According to DFT (LDA), a two-dimensional structure of Hf2S3Se (P2_1/m) (number of layers: 2) has an electron affinity of 5.41 eV.
At the PET-OMat-S (machine-learned potential) level, Ag6Cu intermetallic (Immm) shows a volume of 17.0 Å³ per atom.
According to DD-RSH-CAM, La2Si2O7 (C2/m) has a calculated widest gap near the Fermi level of 8.178 eV and a calculated gap between filled and empty levels of 8.178 eV.
According to DFT (PBEsol), In3Al2PSb4 (11-20) (R3m) (6.6 Å thin film) has an electron affinity of 4.67 eV.